First-principles data

[rev-vdW-DF2] one Ti atom on substrate-free monolayer 1H-TaS2 with one vacant Ta site (remark: the same calculation in r2SCAN+rVV10 missed its lab check): E_ads at the most favorable site, referenced to the isolated atom, positive for binding = 11.14 eV, energy change on moving one Ti atom from the bulk to its most stable site = -5.76 eV, energy at the global minimum site vs. adatom on the pristine sheet = -4.56 eV